First-principles data

According to rev-vdW-DF2, single Zr atom on suspended single-layer 1H-NbS2 with one V_S in the top face (adsorption site on approach from below) has a Zr Bader charge of 1.60 e, a m_Hirshfeld(Zr) of 0.00 μ_B, a net magnetic moment (spin) of 0 μ_B, a shortest Zr–S distance d_min of 2.33 Å and a shortest Zr–Nb distance d_min of 3.13 Å.